First-principles data

1. ZrN (zirconium nitride) (Fm3̄m), nickel impurity atoms dissolved, chemical-potential range limited by precipitation of the pure elements or by vacancies forming spontaneously, without other compounds as competing phases: r2SCAN meta-GGA (remark: not checked against measurements) equilibrium activation energy of diffusion as an interstitial, from its most stable site (Zr-rich) 4.91 eV, equilibrium activation energy of diffusion as an interstitial, from its most stable site (N-rich) 5.19 eV